1. MgCaSbI, isolated sheet: r2SCAN+D3(BJ) EA 3.5 eV
2. AlGaSeS, isolated sheet, bilayer, parallel stacking, Se over Se: HISS (remark: doubtful) EA 3.2 eV